First-principles data

According to r2SCAN+rVV10, hexagonal VTa₃S₆ (P6₃22, No. 182) has a current spin polarization along the optimal direction of 0.0 %, a largest altermagnetic band splitting of 0.00 eV, an average AM spin splitting of 0.000 eV and an energy of the lowest non-altermagnetic order relative to the lowest altermagnetic order of -1.7 meV per magnetic atom.
At the r2SCAN+U level, orthorhombic vanadium(III) oxybromide (Pmmn, No. 59) shows a current spin polarization along the optimal direction of 0.0 %, a largest altermagnetic band splitting of 0.00 eV and an average AM spin splitting of 0.000 eV.